Computed values

NbOBrCl [C2, no. 5], gap: HSE06, wavelength: 496, thickness: 500 by r2SCAN with independent particles and HSE06's gap → α(496 nm) 0.68 per μm, photovoltaic efficiency limit for an absorber thickness of 500 nm 12.3 %, electronic contribution to the relative permittivity at the independent-particle level 5.02